First-principles data

At the PET-OMat-S (machine-learned potential) level, ordered Ca2Zn0.5Cd0.5Si (P4/mmm, #123) shows a mixing enthalpy with respect to Fm-3m Ca2ZnSi and Fm-3m Ca2CdSi of 0.804 meV atom⁻¹.